DFT results

PET-OMat-S (machine-learned potential) run on B3As2Sb [I-4m2, no. 119], at a pressure of 2.5 GPa finished: V/N = 15.1 Å^3/atom